{"formula": "amorphous ternary oxide containing indium and gallium in a mole ratio of 1 to 2", "case": "Ga atom (neighbours O at 1.78, 1.79, 1.83 and 1.93 Å; nearest metal In at 3.02 Å; 2.43 Å from the defect) at interstitial H (charge +1; as a hydroxyl; nearest metals Ga at 2.2 Å, Ga at 2.4 Å, Ga at 2.7 Å, Ga at 2.7 Å and Ga at 2.8 Å)", "xc": "LAK ΔSCF on r2SCAN geometries", "remark": "not checked against measurements; a learned potential made the glass; includes a lasting rearrangement of the glass; without the cell's charged background, about 0.2 eV higher per unit of positive charge", "Ga 2p core-level binding energy shift relative to the Ga average in the defect-free film [eV]": 0.00}